Calculated properties

polar orthorhombic ZrO₂ (space group 29) with a cation-site Si fraction of 6.25%, one Zr₃₀Si₂O₆₄ quasi-random supercell as a single-domain (111) film, equibiaxial strain of 0%, Voigt axes set with 1 on the long axis and 3 on the polarization vector counted from the fluorite structure by LDA (remark: not checked against measurements) => second-order elastic constant C44 74 GPa, second-order elastic constant C55 46 GPa, second-order elastic constant C66 95 GPa
4H-SiC (P63mc), N on C's site next to a vacancy of Si, 4H polytype, charge 0, spin 3/2, on the hexagonal site of C and the quasi-cubic site of Si, about Cs symmetry, nucleus: Si with 4 C at 1.85 to 1.89 Å, 1.85 Å from the atom with the most spin, mean of 4 alike by PBEsol on HSE06 geometries (remark: a state with opposed spins is lower; not HSE06's ground state) => local spin population from Voronoi analysis 0.017 electrons
CH3C(CH2)C(CH2)(CH3)O adsorbed on Ru(10-11) by rev-vdW-DF2 => adsorbate net charge from Bader charge analysis -0.94 e, change in work function due to adsorption of one adsorbate per 0.93 nm² -0.88 eV, highest-frequency harmonic mode of the adsorbate 3044 cm^-1
low-density amorphous InGaZnO₄ (5.24 g/cm³) with an O vacancy, Δμ = 0 relative to ½O₂, EF = CBM, sample 5 with 168 atoms by HSE06 (remark: a learned potential made the glass; not checked against measurements; corrected for the glass's own relaxation) => E_f + Em (lowest formation energy, long-range migration barrier), q = +2 4.16 eV
Ge(100)-(2×1) with the dangling bond of each dimer atom saturated by H, band of the Mo-Cl stretch of Cl bonded to Mo (mixed with the skeletal bend at Mo bonded to Cl, Ge and two O; one mode per cell) at the reacting site after the step Ge-H* + MoO2Cl2 → Ge-MoO2Cl* + HCl, in-plane cell area of 1.3 nm² by r2SCAN+rVV10 (remark: not checked against measurements; this method's intensities are noisy on Si and Ge, and weak ones by twofold or more; the product may have lower forms) => IR band intensity per simulation cell (electric field along the surface normal) 7.0 km/mol
hydroxyl-terminated α-Al₂O₃(0001) (15.3 μ-OH/nm²), band of the O-H stretch of hydrogen-bonded OH bonded to two Al (the 2nd highest in wavenumber of 3 such; one mode per cell) at the reacting site after the step O-H* + SiMe3Cl → O-SiMe3* + HCl, in-plane cell area of 1.4 nm² by rev-vdW-DF2 (remark: such values missed their lab check in r2SCAN+rVV10; the product may have lower forms) => harmonic vibrational wavenumber ν̃ 3617 cm^-1
gaseous RuF4 by PBE0-D3(BJ) => μD 0.00 D, HOMO energy -10.08 eV, calculated ε_LUMO − ε_HOMO 3.99 eV, zero-point correction 22.6 kJ mol⁻¹, S⦵ at 298 K 339 J/(mol K)
an isolated pair of neutral Be and Cd atoms, lowest electronic state found, head-on collision, by centre-of-mass energy by scalar-relativistic ωB97M-V (remark: not checked against measurements) => distance of closest approach at 1000 eV 0.3632 angstrom, distance of closest approach at 3000 eV 0.2258 angstrom
bare NiAl(110) surface, Cl atom (bonded to Ni and 2 Al of the surface) of reacted PCl3 (split into P (on Al and Ni) and 3 × Cl (on Al and Ni)), θ = 1.08 nm⁻² by r2SCAN on r2SCAN+rVV10 geometries (remark: other products may be lower) => atoms-in-molecules (AIM) charge on Cl in the ground state -0.77 e, Bader charge on Cl in the core-hole state, including the charge of the hole -0.14 e, screening electrons gained by the adsorbate with the core hole (Bader count, which overstates charge transfer) 0.44
gaseous SiF4(PMe3), name: tetrafluoro(trimethylphosphine)silicon by ωB97M-V//ωB97X-D3(BJ) => ΔE for relaxation of the cation from the neutral geometry to a weakly bound fragment complex -2.07 eV
Si(110) covered by a monolayer of hydrogen (one atom bound to each uppermost Si), reaction Si-H* + MoO2Cl2 → Si-MoO2Cl* + HCl, A = 1.25 nm² per cell by optB88-vdW//r2SCAN+rVV10 (remark: not checked against measurements; the product isn't quite the equation's) => reaction energy between isolated reactants and isolated products 0.74 eV
WSi2 (I4/mmm), free-standing 0.68 nm thick (110) film, 3 atomic layers, with 5.6 F atoms/nm² adsorbed in an ordered layer on the top face, 300 K, current along [1-1-1] by PBEsol on rescaled r2SCAN geometries (remark: not checked against measurements) => ballistic Landauer conductance per unit width at μ − EF = -0.2 eV 3.51 G₀/nm, ballistic Landauer conductance per unit width at μ − EF = -0.1 eV 5.20 G₀/nm, ballistic Landauer conductance per unit width at μ − EF = +0.1 eV 4.70 G₀/nm, ballistic Landauer conductance per unit width at μ − EF = +0.2 eV 4.05 G₀/nm